We ran r2SCAN+D3(BJ) on quartz (SiO2) [P3121] (remark: doubtful: it includes the strain energy of another functional's geometry) and found that its total energy with respect to the P41212 structure is -14.16 meV/atom.

We ran PET-OMAD-S (machine-learned potential) on SnF2 [P42/mnm] and found that its total energy with respect to the P41212 structure is 91.39 meV/atom.